DFT results

Compound	Space group	System	Functional	V/N [Å³ per atom]
barium cadmium sulfide BaCd₂S₃	Cmmm	at 2 GPa	RPBE	28.4